First-principles data

## α-GaN, Ga-on-N antisite (GaN), charge +1, spin 3/2, about C3v symmetry, nucleus: Ga with 4 N at 1.92 to 1.96 Å, 4.94 Å from the atom with the most spin, mean of 3 alike
DD-PBE0 on HSE06 geometries results
remark: the isotropic part lacks core polarization
Fermi contact term for ⁶⁹Ga: 7.92 MHz
Ga-69 dipolar hyperfine constant A_dip (A∥ = A_iso + 2A_dip): 1.41 MHz